Calculated properties

amorphous indium gallium oxide with an atomic In:Ga ratio of 1:5, Ga atom (bonded to 5 O; 3.74 Å from the defect) at interstitial H (charge +1; as a hydroxyl; nearest metals Ga at 2.4 Å, Ga at 2.5 Å, Ga at 2.7 Å, Ga at 2.7 Å and In at 3.5 Å)
functional: r2SCAN
remark: not checked against measurements; a learned potential made the glass; includes a lasting rearrangement of the glass; without the cell's charged background, about 0.2 eV higher per unit of positive charge; with the core hole its sign may differ
initial-state gallium 1s core-electron binding energy minus its mean value in the film without defects: -0.21 eV
initial-state Ga 1s core-level shift (CLS) from the same atom's binding energy in the pristine structure: -0.10 eV

amorphous gallium zinc oxide with an atomic Ga:Zn ratio of 2:1, Ga atom (with a share of the trapped electrons; neighbours O at 1.87, 1.90 and 1.91 Å; nearest metal Ga at 2.41 Å; 2.29 Å from the defect) at interstitial H (charge -1; as a hydroxyl; nearest metals Ga at 2.3 Å, Zn at 2.5 Å, Ga at 2.7 Å, Zn at 2.8 Å and Ga at 2.9 Å)
functional: r2SCAN
remark: not checked against measurements; a learned potential made the glass; metals trap two of the electrons; without the cell's charged background, about 0.2 eV higher per unit of positive charge; with the core hole its sign may differ
initial-state gallium 1s core-electron binding energy minus its mean value in the film without defects: -0.28 eV
initial-state Ga 1s core-level shift (CLS) from the same atom's binding energy in the pristine structure: -0.23 eV

amorphous In-Ga oxide (In:Ga = 1:2), Ga atom (bonded to 4 O; 3.70 Å from the defect) at an O vacancy with one H 4.3 Å away (charge +1; as H on metal; the missing O was bonded to 1 In and 2 Ga; the metals nearest to the vacant site are Ga at 1.9 Å, In at 2.0 Å, Ga at 2.3 Å, In at 2.9 Å and Ga at 3.5 Å)
functional: r2SCAN
remark: not checked against measurements; a learned potential made the glass; without the cell's charged background, about 0.2 eV higher per unit of positive charge; with the core hole its sign may differ
initial-state gallium 1s core-electron binding energy minus its mean value in the film without defects: 0.50 eV
initial-state Ga 1s core-level shift (CLS) from the same atom's binding energy in the pristine structure: 0.32 eV

amorphous In-Ga-Zn oxide (In:Ga:Zn = 2:3:1), Ga atom (bonded to 5 O; 2.64 Å from the defect) at interstitial H (charge -1; as a hydroxyl; nearest metals Zn at 2.4 Å, Ga at 2.6 Å, In at 2.7 Å, In at 2.8 Å and Ga at 3.0 Å)
functional: r2SCAN
remark: not checked against measurements; a learned potential made the glass; it may ionize in a larger cell; metals trap two of the electrons, and in HSE06 such forms are almost never as stable as charge +1; without the cell's charged background, about 0.2 eV higher per unit of positive charge; with the core hole its sign may differ
initial-state gallium 1s core-electron binding energy minus its mean value in the film without defects: -0.03 eV
initial-state Ga 1s core-level shift (CLS) from the same atom's binding energy in the pristine structure: -0.15 eV

amorphous Ga-Zn oxide (Ga:Zn = 5:1), Ga atom (bonded to 4 O; 3.10 Å from the defect) at an O vacancy (charge +2; the missing O was bonded to 3 Ga; nearest metals Ga at 1.9 Å, Ga at 2.8 Å, Ga at 2.9 Å, Ga at 3.1 Å and Ga at 3.6 Å)
functional: r2SCAN
remark: not checked against measurements; a learned potential made the glass; includes a lasting rearrangement of the glass; without the cell's charged background, about 0.2 eV higher per unit of positive charge; with the core hole its sign may differ
initial-state gallium 1s core-electron binding energy minus its mean value in the film without defects: -0.74 eV
initial-state Ga 1s core-level shift (CLS) from the same atom's binding energy in the pristine structure: -0.59 eV

amorphous multicomponent oxide with In, Ga and Zn cations in a mole ratio of 5:1:3, Ga atom (bonded to 4 O; 3.37 Å from the defect) at an O vacancy holding one H (charge +1; as H on metal; the missing O was bonded to 3 In and 1 Zn; nearest metals Zn at 1.9 Å, In at 2.1 Å, In at 2.2 Å, In at 2.8 Å and Zn at 3.0 Å)
functional: r2SCAN
remark: not checked against measurements; a learned potential made the glass; without the cell's charged background, about 0.2 eV higher per unit of positive charge; with the core hole its sign may differ
initial-state gallium 1s core-electron binding energy minus its mean value in the film without defects: 0.31 eV
initial-state Ga 1s core-level shift (CLS) from the same atom's binding energy in the pristine structure: 0.00 eV

amorphous indium gallium oxide with an atomic In:Ga ratio of 1:1, Ga atom (bonded to 4 O; to 5 O without the defect; 2.55 Å from the defect) at an O vacancy (charge 0; the missing O was bonded to 1 In and 2 Ga; nearest metals Ga at 1.5 Å, In at 1.6 Å, Ga at 2.6 Å, Ga at 3.3 Å and In at 3.4 Å)
functional: r2SCAN
remark: not checked against measurements; a learned potential made the glass; with the core hole its sign may differ
initial-state gallium 1s core-electron binding energy minus its mean value in the film without defects: 0.35 eV
initial-state Ga 1s core-level shift (CLS) from the same atom's binding energy in the pristine structure: 0.37 eV

amorphous Ga-Zn oxide (Ga:Zn = 1:5), Ga atom (bonded to 4 O; 3.61 Å from the defect) at an O vacancy (charge +2; the missing O was bonded to 4 Zn; nearest metals Zn at 1.6 Å, Zn at 1.9 Å, Zn at 2.2 Å, Zn at 2.5 Å and Zn at 3.1 Å)
functional: r2SCAN
remark: not checked against measurements; a learned potential made the glass; includes a lasting rearrangement of the glass; without the cell's charged background, about 0.2 eV higher per unit of positive charge; with the core hole its sign may differ
initial-state gallium 1s core-electron binding energy minus its mean value in the film without defects: -0.39 eV
initial-state Ga 1s core-level shift (CLS) from the same atom's binding energy in the pristine structure: -0.28 eV

amorphous InGaZnO4, Ga atom (bonded to 4 O; 3.90 Å from the defect) at an O vacancy holding one H (charge -1; as H on metal; the missing O was bonded to 2 Ga and 1 Zn; nearest metals Ga at 1.5 Å, Ga at 1.5 Å, Zn at 2.0 Å, Zn at 3.8 Å and In at 3.8 Å)
functional: r2SCAN
remark: not checked against measurements; a learned potential made the glass; metals trap two of the electrons, and in HSE06 such forms are almost never as stable as charge +1; without the cell's charged background, about 0.2 eV higher per unit of positive charge; with the core hole its sign may differ
initial-state gallium 1s core-electron binding energy minus its mean value in the film without defects: -0.02 eV
initial-state Ga 1s core-level shift (CLS) from the same atom's binding energy in the pristine structure: 0.00 eV

amorphous multicomponent oxide with In, Ga and Zn cations in a mole ratio of 1:4:1, Ga atom (with a share of the trapped electrons; neighbours O at 1.86, 1.92 and 1.99 Å; nearest metal Ga at 2.47 Å; 1.73 Å from the defect) at an O vacancy (charge 0; the missing O was bonded to 3 Ga; nearest metals Ga at 1.5 Å, Ga at 1.7 Å, Ga at 2.5 Å, Ga at 3.3 Å and Ga at 3.5 Å)
functional: r2SCAN
remark: not checked against measurements; a learned potential made the glass; with the core hole its sign may differ
initial-state gallium 1s core-electron binding energy minus its mean value in the film without defects: 0.02 eV
initial-state Ga 1s core-level shift (CLS) from the same atom's binding energy in the pristine structure: -0.04 eV

a-Ga2O3, Ga atom (bonded to 5 O; 2.83 Å from the defect) at interstitial H (charge -1; as H on metal; nearest metals Ga at 1.6 Å, Ga at 1.8 Å, Ga at 2.8 Å, Ga at 2.8 Å and Ga at 3.0 Å)
functional: r2SCAN
remark: not checked against measurements; a learned potential made the glass; usually not the lowest form at this charge; includes a lasting rearrangement of the glass; without the cell's charged background, about 0.2 eV higher per unit of positive charge; with the core hole its sign may differ
initial-state gallium 1s core-electron binding energy minus its mean value in the film without defects: 0.21 eV
initial-state Ga 1s core-level shift (CLS) from the same atom's binding energy in the pristine structure: 0.10 eV

amorphous gallium zinc oxide with an atomic Ga:Zn ratio of 1:1, Ga atom (neighbours O at 1.81, 1.83 and 1.94 Å; H at 1.61 Å; nearest metal Ga at 3.05 Å; 1.61 Å from the defect) at an O vacancy holding two H (charge 0; as two H on metals; the missing O was bonded to 1 Ga and 2 Zn; nearest metals Ga at 1.8 Å, Zn at 2.0 Å, Zn at 2.1 Å, Zn at 2.8 Å and Zn at 3.7 Å)
functional: r2SCAN
remark: not checked against measurements; a learned potential made the glass; with the core hole its sign may differ
initial-state gallium 1s core-electron binding energy minus its mean value in the film without defects: 0.47 eV
initial-state Ga 1s core-level shift (CLS) from the same atom's binding energy in the pristine structure: 0.72 eV

amorphous indium gallium oxide with an atomic In:Ga ratio of 3:1, Ga atom (bonded to 5 O; 3.13 Å from the defect) at an O vacancy holding one H (charge -1; as H on metal; the missing O was bonded to 3 In and 1 Ga; nearest metals In at 1.9 Å, In at 2.0 Å, Ga at 2.1 Å, In at 2.7 Å and Ga at 3.7 Å)
functional: r2SCAN
remark: not checked against measurements; a learned potential made the glass; it may ionize in a larger cell; metals trap two of the electrons, and in HSE06 such forms are almost never as stable as charge +1; without the cell's charged background, about 0.2 eV higher per unit of positive charge; with the core hole its sign may differ
initial-state gallium 1s core-electron binding energy minus its mean value in the film without defects: -0.37 eV
initial-state Ga 1s core-level shift (CLS) from the same atom's binding energy in the pristine structure: -0.02 eV

amorphous In-Ga oxide (In:Ga = 2:1), Ga atom (bonded to 4 O and 1 H; to 5 O without the defect; 1.79 Å from the defect) at an O vacancy holding one H (charge +1; as H on metal; the missing O was bonded to 1 In and 2 Ga; nearest metals Ga at 1.8 Å, Ga at 2.0 Å, In at 2.6 Å, In at 3.3 Å and In at 3.3 Å)
functional: r2SCAN
remark: not checked against measurements; a learned potential made the glass; without the cell's charged background, about 0.2 eV higher per unit of positive charge; with the core hole its sign may differ
initial-state gallium 1s core-electron binding energy minus its mean value in the film without defects: 0.23 eV
initial-state Ga 1s core-level shift (CLS) from the same atom's binding energy in the pristine structure: 0.56 eV

amorphous multicomponent oxide with In, Ga and Zn cations in a mole ratio of 1:3:2, Ga atom (bonded to 4 O; 1.61 Å from the defect) at an O vacancy (charge 0; the missing O was bonded to 3 Ga; nearest metals Ga at 1.6 Å, Ga at 2.5 Å, Zn at 2.6 Å, Ga at 2.6 Å and Ga at 3.3 Å)
functional: r2SCAN
remark: not checked against measurements; a learned potential made the glass; with the core hole its sign may differ
initial-state gallium 1s core-electron binding energy minus its mean value in the film without defects: 0.45 eV
initial-state Ga 1s core-level shift (CLS) from the same atom's binding energy in the pristine structure: 0.48 eV

amorphous multicomponent oxide with In, Ga and Zn cations in a mole ratio of 2:1:3, Ga atom (bonded to 4 O; 3.67 Å from the defect) at an O vacancy holding one H (charge +1; as H on metal; the missing O was bonded to 1 In, 1 Ga and 1 Zn; nearest metals Zn at 1.9 Å, In at 2.2 Å, In at 3.0 Å, Zn at 3.1 Å and Zn at 3.1 Å)
functional: r2SCAN
remark: not checked against measurements; a learned potential made the glass; includes a lasting rearrangement of the glass; without the cell's charged background, about 0.2 eV higher per unit of positive charge; with the core hole its sign may differ
initial-state gallium 1s core-electron binding energy minus its mean value in the film without defects: 0.35 eV
initial-state Ga 1s core-level shift (CLS) from the same atom's binding energy in the pristine structure: 0.48 eV

amorphous multicomponent oxide with In, Ga and Zn cations in a mole ratio of 2:1:1, Ga atom (bonded to 4 O; 3.77 Å from the defect) at an O vacancy with one H 3.4 Å away (charge -1; as H on metal; the missing O was bonded to 3 In and 1 Zn; the metals nearest to the vacant site are Ga at 1.6 Å, In at 1.7 Å, In at 2.4 Å, Zn at 3.0 Å and In at 3.6 Å)
functional: r2SCAN
remark: not checked against measurements; a learned potential made the glass; metals trap two of the electrons, and in HSE06 such forms are almost never as stable as charge +1; without the cell's charged background, about 0.2 eV higher per unit of positive charge; with the core hole its sign may differ
initial-state gallium 1s core-electron binding energy minus its mean value in the film without defects: -0.33 eV
initial-state Ga 1s core-level shift (CLS) from the same atom's binding energy in the pristine structure: 0.02 eV

amorphous multicomponent oxide with In, Ga and Zn cations in a mole ratio of 3:1:2, Ga atom (bonded to 4 O; 2.72 Å from the defect) at interstitial H (charge -1; as H on metal; nearest metals In at 1.8 Å, Zn at 2.0 Å, Ga at 2.7 Å, In at 2.8 Å and Zn at 2.9 Å)
functional: r2SCAN
remark: not checked against measurements; a learned potential made the glass; usually not the lowest form at this charge; includes a lasting rearrangement of the glass; without the cell's charged background, about 0.2 eV higher per unit of positive charge; with the core hole its sign may differ
initial-state gallium 1s core-electron binding energy minus its mean value in the film without defects: -0.18 eV
initial-state Ga 1s core-level shift (CLS) from the same atom's binding energy in the pristine structure: -0.07 eV

amorphous multicomponent oxide with In, Ga and Zn cations in a mole ratio of 1:1:4, Ga atom (bonded to 4 O; 3.13 Å from the defect) at interstitial H (charge -1; as H on metal; nearest metals Zn at 1.6 Å, Zn at 1.7 Å, Ga at 3.0 Å, Ga at 3.1 Å and Zn at 3.6 Å)
functional: r2SCAN
remark: not checked against measurements; a learned potential made the glass; usually not the lowest form at this charge; without the cell's charged background, about 0.2 eV higher per unit of positive charge; with the core hole its sign may differ
initial-state gallium 1s core-electron binding energy minus its mean value in the film without defects: 0.19 eV
initial-state Ga 1s core-level shift (CLS) from the same atom's binding energy in the pristine structure: 0.14 eV

amorphous multicomponent oxide with In, Ga and Zn cations in a mole ratio of 1:1:2, Ga atom (bonded to 4 O; 3.61 Å from the defect) at an O vacancy (charge +2; the missing O was bonded to 1 In, 1 Ga and 1 Zn; nearest metals In at 2.2 Å, Ga at 2.3 Å, Zn at 2.4 Å, Zn at 3.2 Å and Zn at 3.3 Å)
functional: r2SCAN
remark: not checked against measurements; a learned potential made the glass; without the cell's charged background, about 0.2 eV higher per unit of positive charge; with the core hole its sign may differ
initial-state gallium 1s core-electron binding energy minus its mean value in the film without defects: -0.39 eV
initial-state Ga 1s core-level shift (CLS) from the same atom's binding energy in the pristine structure: -0.10 eV